At the DFT (PBEsol) level, zinc-blende InP (F-43m) (+2.4% biaxial strain in the (001) plane) shows a hole mass (harmonic mean over directions) of 0.072 m_e, an energy relative to the unstrained cell of 7.690 meV/atom and a mean in-plane stress, positive in tension of 1.978 GPa. As measured, unstrained InP (F-43m) has a hole mass of 0.64 m_e (density-of-states).

At the r²SCAN+D3(BJ)-ATM level, V$_2$Mo$_2$O$_{11}$ (R-3m, rhombohedral) (-1.5% uniaxial strain along [0001], other dimensions held) (remark: doubtful) shows a hole mass (harmonic mean over directions) of 2.064 m_e.